Relaxed structures from a DFT study of Ta on Si's site at the Si core of the 90° Shockley partial in SiC (F-43m)

They can include metastable forms and reference structures, such as a clean host or a free molecule. Learned potentials proposed many of the starting structures, and made any amorphous part.

The defect in the dipole's cell (C288Si287Ta, net moment 0.9 μB), relaxed in r2SCAN:
576
Lattice="15.0888 -15.1411 0.0158 16.9147 15.1411 -0.0209 0 0 12.3218" pbc="T T T"
Si 17.444 -12.282 0.013
C 12.051 -10.416 0.01
Si 13.831 -9.777 0.009
C 8.442 -7.882 0.016
C 13.821 -7.884 0.006
Si 15.603 -7.251 0.006
C 15.643 -5.364 0.005
C 20.924 -5.376 0.007
Si 22.697 -4.78 0.023
Si 6.603 -4.698 0.01
Si 17.428 -4.73 0.004
C 22.751 -2.898 0.024
C 27.845 -2.916 0.008
C 6.527 -2.798 0.004
C 17.537 -2.843 0.001
Si 2.874 -2.198 0.011
Si 14.036 -2.199 0.002
C 2.615 -0.306 0.031
C 14.299 -0.314 0.003
Si 0.805 0.321 0.003
Si 6.026 0.316 0.016
C 5.748 2.212 -0.004
C 16.285 2.214 -0.002
C 27.265 2.158 0.005
C 11.074 2.337 -0.005
Si 18.086 2.845 -0.005
Si 29.038 2.83 -0.006
Si 12.839 2.895 0.001
C 18.158 4.737 0.001
C 23.549 4.684 0.029
C 12.87 4.762 0.007
Si 25.35 5.331 0.004
Si 9.374 5.411 -0.008
Si 14.637 5.377 0.003
Si 19.953 5.356 0.005
C 9.346 7.255 -0.001
C 14.638 7.255 0.007
C 19.969 7.256 0.002
Si 11.113 7.86 0.021
Si 16.404 7.888 0
Si 21.758 7.888 0.007
C 11.083 9.718 0.048
C 16.364 9.776 -0.004
C 21.732 9.793 -0.004
Si 12.829 10.357 0.006
Si 18.128 10.409 -0.007
C 18.03 12.3 -0.015
Si 14.469 12.908 -0.018
Si 10.931 0.485 0.133
Si 23.542 2.758 0.065
Si 24.521 -2.321 0.171
C 25.056 -0.499 0.607
Si 8.848 0.452 1.182
C 26.59 -0.493 1.316
C 9.41 -2.733 1.447
C 13.047 -12.936 1.547
C 14.734 -10.406 1.549
C 20.021 -10.361 1.537
Si 16.498 -9.767 1.549
C 11.129 -7.888 1.546
C 16.488 -7.884 1.546
C 21.768 -7.863 1.549
Si 12.927 -7.253 1.548
Si 18.255 -7.244 1.545
C 12.965 -5.354 1.546
C 18.289 -5.367 1.544
C 7.55 -5.297 1.546
Si 9.368 -4.667 1.507
Si 14.77 -4.728 1.545
Si 20.062 -4.746 1.547
C 20.148 -2.865 1.54
C 14.88 -2.837 1.547
Si 11.344 -2.156 1.525
Si 16.696 -2.202 1.54
C 22.172 -0.379 1.49
C 16.94 -0.316 1.526
Si 18.763 0.314 1.498
Si 30.169 0.312 1.511
C 3.235 2.23 1.546
C 13.656 2.22 1.543
C 18.965 2.203 1.528
Si 20.797 2.807 1.533
Si 10.249 2.946 1.549
Si 15.437 2.851 1.541
C 15.5 4.739 1.543
C 20.849 4.712 1.543
C 26.242 4.666 1.539
C 10.224 4.793 1.544
Si 6.675 5.434 1.54
Si 12.002 5.383 1.549
Si 17.281 5.369 1.541
C 17.293 7.261 1.541
C 22.668 7.254 1.549
Si 13.753 7.874 1.549
Si 19.073 7.891 1.541
C 13.714 9.75 1.549
C 19.041 9.788 1.536
Si 15.463 10.395 1.537
Si 20.821 10.428 1.535
C 15.37 12.281 1.524
Si 17.107 12.93 1.524
C 16.885 14.822 1.518
Si 14.806 -12.294 1.551
Si 11.128 -9.804 1.551
Si 23.545 -7.285 1.556
Si 7.545 -7.233 1.558
C 23.54 -5.441 1.56
Si 25.291 -4.835 1.627
C 3.824 -2.813 1.555
Si 21.921 -2.267 1.554
Si 26.964 -2.328 1.555
Si 5.609 -2.155 1.573
C 5.331 -0.263 1.62
C 11.766 -0.299 1.591
Si 3.47 0.342 1.567
Si 13.514 0.327 1.561
C 8.511 2.264 1.589
Si 26.265 2.728 1.552
Si 4.939 2.916 1.556
Si 22.655 5.33 1.568
C 11.991 7.244 1.558
C 25.262 -2.993 1.716
C 24.383 2.109 1.657
Si 23.918 0.235 1.869
C 9.105 -0.296 2.909
Si 8.603 -2.123 3.027
C 29.276 -0.337 3.011
Si 21.34 0.272 3.019
Si 27.398 0.265 2.963
C 7.578 4.805 3.049
C 15.703 -12.927 3.093
Si 17.444 -12.282 3.104
C 12.047 -10.423 3.088
C 17.387 -10.4 3.091
Si 13.828 -9.781 3.088
Si 19.135 -9.75 3.091
C 8.442 -7.884 3.095
C 13.821 -7.888 3.086
C 19.126 -7.882 3.086
Si 15.602 -7.253 3.086
Si 20.886 -7.258 3.09
Si 10.236 -7.233 3.083
C 15.643 -5.366 3.084
C 20.899 -5.407 3.089
C 10.257 -5.305 3.069
Si 22.666 -4.84 3.094
Si 12.081 -4.707 3.086
Si 17.427 -4.73 3.083
Si 6.653 -4.644 3.094
C 22.674 -3.016 3.09
C 27.847 -2.904 3.103
C 12.166 -2.808 3.095
C 17.535 -2.846 3.08
C 6.647 -2.673 3.093
Si 2.865 -2.2 3.09
Si 14.029 -2.192 3.09
Si 19.323 -2.218 3.078
C 2.619 -0.308 3.089
C 14.306 -0.31 3.111
C 19.548 -0.332 3.056
Si 0.815 0.323 3.072
Si 10.885 0.341 3.098
Si 16.112 0.323 3.085
C 11.042 2.235 3.076
C 16.293 2.213 3.078
C 21.66 2.159 3.096
C 27.24 2.163 3.065
C 5.818 2.351 3.076
Si 18.093 2.843 3.073
Si 29.027 2.819 3.061
Si 12.815 2.855 3.084
Si 7.571 2.954 3.066
C 12.854 4.736 3.087
C 18.163 4.738 3.079
C 23.546 4.683 3.128
Si 25.35 5.328 3.086
Si 9.346 5.403 3.081
Si 14.628 5.364 3.084
Si 19.96 5.359 3.083
C 14.632 7.246 3.086
C 9.337 7.253 3.084
C 19.978 7.266 3.08
Si 11.109 7.849 3.104
Si 16.4 7.883 3.081
Si 21.772 7.903 3.085
C 11.09 9.699 3.13
C 16.36 9.771 3.077
C 21.763 9.829 3.075
Si 12.827 10.358 3.095
Si 18.124 10.406 3.074
C 18.024 12.296 3.064
Si 14.463 12.916 3.056
Si 6.015 0.496 3.219
Si 23.531 2.759 3.185
Si 24.355 -2.345 3.269
C 23.845 -0.513 3.732
Si 8.111 0.503 4.252
C 22.305 -0.499 4.405
C 26.732 -0.381 4.548
C 13.031 -12.939 4.623
Si 14.797 -12.299 4.63
C 14.728 -10.41 4.63
C 20.025 -10.361 4.634
Si 11.146 -9.782 4.629
Si 16.494 -9.769 4.63
C 11.138 -7.876 4.622
C 16.483 -7.886 4.627
C 21.774 -7.875 4.624
Si 23.545 -7.279 4.64
Si 7.544 -7.235 4.637
Si 12.932 -7.249 4.624
Si 18.25 -7.247 4.626
C 12.97 -5.355 4.62
C 18.283 -5.372 4.625
C 23.542 -5.427 4.646
C 7.55 -5.304 4.632
Si 20.054 -4.757 4.626
Si 9.367 -4.672 4.623
Si 14.773 -4.729 4.624
C 20.133 -2.887 4.622
C 3.806 -2.832 4.623
C 14.887 -2.843 4.623
C 9.406 -2.745 4.62
Si 21.903 -2.324 4.613
Si 26.958 -2.272 4.633
Si 5.575 -2.151 4.629
Si 16.698 -2.202 4.62
C 16.945 -0.317 4.621
Si 3.414 0.334 4.646
Si 13.452 0.337 4.647
Si 18.745 0.318 4.603
Si 30.147 0.309 4.571
C 3.247 2.229 4.624
C 13.653 2.22 4.625
C 18.954 2.208 4.617
C 8.445 2.316 4.566
Si 15.438 2.847 4.619
Si 20.777 2.822 4.621
Si 26.335 2.807 4.637
Si 4.967 2.912 4.629
Si 10.207 2.9 4.606
C 15.499 4.736 4.622
C 20.842 4.723 4.627
C 26.277 4.71 4.621
C 10.218 4.765 4.611
Si 22.648 5.341 4.649
Si 6.691 5.409 4.603
Si 11.99 5.37 4.628
Si 17.281 5.366 4.62
C 11.988 7.235 4.639
C 17.292 7.257 4.62
C 22.665 7.259 4.63
Si 13.75 7.867 4.628
Si 19.072 7.886 4.62
C 13.716 9.741 4.628
C 19.037 9.781 4.614
Si 15.462 10.396 4.616
Si 20.815 10.419 4.614
C 15.368 12.285 4.602
Si 17.107 12.93 4.602
C 16.885 14.823 4.584
Si 25.299 -4.825 4.685
C 25.276 -2.974 4.741
Si 11.301 -2.161 4.652
C 5.161 -0.283 4.68
C 11.587 -0.275 4.695
C 24.555 2.142 4.741
Si 24.986 0.26 4.954
C 7.823 -0.291 5.955
Si 21.512 0.263 6.05
C 10.273 -5.336 6.149
Si 8.323 -2.149 6.09
C 19.636 -0.334 6.103
C 29.358 -0.341 6.126
Si 27.563 0.264 6.082
C 21.691 2.16 6.138
C 5.873 2.256 6.145
Si 7.587 2.934 6.099
C 7.577 4.79 6.129
Si 9.346 5.388 6.149
C 18.029 12.298 6.146
Si 14.468 12.907 6.143
C 15.703 -12.927 6.171
Si 17.448 -12.283 6.173
C 12.05 -10.416 6.171
C 17.389 -10.396 6.169
Si 13.829 -9.776 6.171
Si 19.139 -9.737 6.165
C 8.442 -7.884 6.177
C 13.819 -7.883 6.167
C 19.132 -7.867 6.165
Si 15.602 -7.25 6.167
Si 10.24 -7.245 6.163
Si 20.9 -7.247 6.164
C 15.642 -5.363 6.166
C 20.924 -5.377 6.168
Si 22.696 -4.782 6.184
Si 6.601 -4.701 6.171
Si 12.092 -4.719 6.161
Si 17.427 -4.728 6.165
C 22.751 -2.899 6.186
C 27.844 -2.918 6.169
C 6.524 -2.807 6.165
C 12.199 -2.829 6.159
C 17.537 -2.842 6.162
Si 2.872 -2.198 6.171
Si 14.037 -2.2 6.162
Si 19.333 -2.214 6.154
C 2.611 -0.309 6.191
C 14.303 -0.316 6.163
Si 0.804 0.321 6.164
Si 16.102 0.324 6.152
Si 6.05 0.357 6.175
C 16.29 2.213 6.159
C 27.263 2.157 6.166
C 11.084 2.34 6.152
Si 18.088 2.844 6.156
Si 23.542 2.757 6.226
Si 29.036 2.83 6.155
Si 12.839 2.896 6.161
C 18.158 4.736 6.162
C 23.549 4.683 6.189
C 12.871 4.763 6.167
Si 25.35 5.33 6.165
Si 14.636 5.377 6.164
Si 19.953 5.356 6.166
C 9.339 7.241 6.159
C 14.638 7.255 6.167
C 19.968 7.255 6.163
Si 11.105 7.852 6.181
Si 16.403 7.888 6.161
Si 21.757 7.886 6.167
C 11.08 9.714 6.209
C 16.363 9.775 6.157
C 21.731 9.789 6.156
Si 12.827 10.355 6.167
Si 18.127 10.408 6.154
Si 24.521 -2.322 6.332
Si 10.929 0.492 6.294
C 25.056 -0.499 6.768
Si 8.826 0.491 7.307
C 26.589 -0.494 7.478
C 9.413 -2.749 7.601
C 8.46 2.311 7.6
C 13.046 -12.936 7.707
Si 14.804 -12.294 7.709
C 14.733 -10.406 7.709
C 20.027 -10.367 7.692
Si 11.127 -9.804 7.713
Si 16.497 -9.767 7.707
C 11.128 -7.889 7.708
C 16.486 -7.883 7.706
C 21.773 -7.879 7.699
Si 12.926 -7.254 7.709
Si 23.544 -7.29 7.711
Si 7.544 -7.235 7.719
Si 18.254 -7.244 7.704
C 12.965 -5.355 7.708
C 18.288 -5.366 7.705
C 23.54 -5.445 7.721
C 7.55 -5.302 7.706
Si 9.37 -4.673 7.666
Si 14.77 -4.728 7.707
Si 20.061 -4.745 7.706
C 20.147 -2.864 7.701
C 3.823 -2.814 7.715
C 14.88 -2.838 7.709
Si 21.921 -2.268 7.715
Si 26.963 -2.33 7.716
Si 5.609 -2.151 7.724
Si 11.344 -2.159 7.682
Si 16.696 -2.201 7.701
C 22.172 -0.379 7.651
C 11.768 -0.303 7.745
C 16.941 -0.316 7.688
Si 3.473 0.341 7.721
Si 13.514 0.325 7.718
Si 18.764 0.315 7.659
Si 30.168 0.311 7.672
C 3.255 2.229 7.694
C 13.664 2.218 7.698
C 18.966 2.203 7.69
Si 26.264 2.728 7.713
Si 15.44 2.85 7.7
Si 20.797 2.807 7.695
Si 4.974 2.905 7.671
Si 10.214 2.943 7.677
C 15.501 4.738 7.704
C 20.849 4.712 7.704
C 26.242 4.666 7.7
C 10.222 4.792 7.699
Si 22.654 5.329 7.729
Si 6.691 5.408 7.663
Si 11.996 5.38 7.705
Si 17.281 5.369 7.702
C 11.989 7.242 7.718
C 17.293 7.261 7.702
C 22.667 7.252 7.71
Si 13.75 7.873 7.708
Si 19.073 7.89 7.701
C 13.713 9.749 7.71
C 19.041 9.788 7.696
Si 15.462 10.394 7.698
Si 20.82 10.428 7.695
C 15.369 12.28 7.685
Si 17.106 12.929 7.684
C 16.884 14.82 7.679
Si 25.29 -4.837 7.787
C 5.33 -0.261 7.767
C 24.383 2.109 7.818
C 25.262 -2.995 7.877
Si 23.918 0.234 8.03
C 9.111 -0.306 9.024
Si 27.398 0.265 9.124
Si 7.579 2.943 9.116
C 15.705 -12.927 9.247
Si 17.447 -12.283 9.245
C 12.047 -10.423 9.25
C 17.388 -10.4 9.246
Si 13.828 -9.781 9.248
Si 19.137 -9.752 9.235
C 13.82 -7.888 9.247
C 19.127 -7.884 9.243
Si 15.602 -7.253 9.246
Si 20.887 -7.26 9.235
Si 10.236 -7.233 9.245
C 15.643 -5.366 9.246
C 20.899 -5.409 9.245
C 10.257 -5.306 9.231
Si 12.081 -4.707 9.247
Si 17.427 -4.73 9.244
C 17.534 -2.846 9.242
C 6.646 -2.674 9.247
Si 2.864 -2.201 9.247
Si 19.322 -2.218 9.239
Si 8.607 -2.128 9.169
C 2.619 -0.308 9.246
C 19.548 -0.332 9.218
C 29.276 -0.337 9.172
Si 0.816 0.322 9.23
Si 10.881 0.338 9.242
Si 16.111 0.323 9.247
Si 21.34 0.272 9.18
C 11.044 2.233 9.204
C 16.292 2.213 9.24
C 27.24 2.163 9.226
C 5.825 2.346 9.226
Si 18.093 2.843 9.235
Si 29.027 2.819 9.221
Si 12.816 2.854 9.23
C 12.852 4.735 9.244
C 18.163 4.738 9.24
C 7.578 4.798 9.2
Si 25.35 5.327 9.247
Si 9.345 5.4 9.23
Si 14.627 5.364 9.243
Si 19.959 5.359 9.244
C 14.631 7.245 9.246
C 9.337 7.251 9.245
C 19.978 7.266 9.241
Si 16.399 7.883 9.242
Si 21.772 7.903 9.245
C 16.36 9.771 9.238
C 21.762 9.828 9.235
Si 18.124 10.405 9.234
C 18.024 12.296 9.225
Si 14.463 12.916 9.217
C 8.442 -7.885 9.257
Si 22.666 -4.84 9.253
Si 6.653 -4.645 9.251
C 22.674 -3.017 9.251
C 27.847 -2.904 9.264
C 12.165 -2.808 9.255
Si 14.028 -2.192 9.251
C 14.304 -0.31 9.271
C 21.66 2.159 9.258
Si 23.531 2.759 9.347
C 23.546 4.683 9.29
Si 11.109 7.848 9.263
C 11.089 9.699 9.291
Si 12.826 10.358 9.256
Si 24.355 -2.345 9.429
Si 6.006 0.489 9.362
C 23.845 -0.513 9.893
Si 8.11 0.461 10.354
C 22.306 -0.5 10.566
C 8.512 2.255 10.564
C 26.733 -0.381 10.709
Si 30.148 0.309 10.731
Si 4.941 2.919 10.749
Si 10.247 2.899 10.737
Si 6.68 5.427 10.729
C 16.887 14.824 10.745
C 13.033 -12.939 10.783
Si 14.8 -12.299 10.788
C 14.73 -10.41 10.79
C 20.022 -10.36 10.789
Si 11.146 -9.781 10.791
Si 16.496 -9.77 10.788
C 11.138 -7.875 10.784
C 16.485 -7.887 10.787
C 21.772 -7.865 10.776
Si 23.547 -7.276 10.797
Si 7.544 -7.234 10.798
Si 12.932 -7.248 10.785
Si 18.252 -7.249 10.784
C 12.97 -5.354 10.782
C 18.284 -5.373 10.785
C 23.543 -5.426 10.807
C 7.55 -5.302 10.793
Si 20.055 -4.759 10.784
Si 25.3 -4.823 10.845
Si 9.366 -4.67 10.782
Si 14.773 -4.729 10.786
C 20.134 -2.889 10.782
C 3.806 -2.832 10.783
C 14.886 -2.842 10.785
C 9.403 -2.737 10.777
Si 21.903 -2.324 10.773
Si 26.958 -2.271 10.793
Si 5.575 -2.158 10.781
Si 11.301 -2.159 10.81
Si 16.698 -2.202 10.782
C 5.159 -0.288 10.831
C 11.581 -0.272 10.85
C 16.943 -0.317 10.783
Si 3.41 0.333 10.803
Si 13.449 0.338 10.805
Si 18.744 0.318 10.765
C 3.233 2.229 10.774
C 13.644 2.222 10.782
C 18.953 2.208 10.779
Si 15.434 2.847 10.779
Si 20.777 2.822 10.782
Si 26.335 2.807 10.798
C 15.498 4.736 10.783
C 20.842 4.723 10.788
C 26.277 4.711 10.783
C 10.217 4.763 10.771
Si 22.648 5.341 10.81
Si 11.996 5.372 10.786
Si 17.28 5.366 10.781
C 11.988 7.235 10.8
C 17.291 7.257 10.781
C 22.665 7.26 10.791
Si 13.752 7.867 10.788
Si 19.072 7.886 10.781
C 13.716 9.742 10.789
C 19.037 9.781 10.774
Si 15.463 10.396 10.777
Si 20.815 10.418 10.774
C 15.368 12.286 10.763
Si 17.108 12.931 10.762
C 25.277 -2.974 10.902
C 24.556 2.142 10.903
Si 24.986 0.261 11.115
C 7.824 -0.259 12.114
Si 21.513 0.263 12.21
Si 27.564 0.264 12.243
Ta 7.614 2.892 12.246
C 15.702 -12.927 12.331
C 17.39 -10.397 12.33
Si 19.136 -9.735 12.326
C 19.134 -7.867 12.325
Si 10.24 -7.243 12.325
Si 20.899 -7.244 12.325
C 10.271 -5.33 12.311
Si 12.091 -4.716 12.323
C 12.196 -2.825 12.321
Si 19.334 -2.215 12.314
Si 8.326 -2.148 12.251
C 19.637 -0.335 12.264
C 29.359 -0.339 12.287
Si 16.1 0.324 12.313
C 21.692 2.16 12.299
C 7.567 4.895 12.3
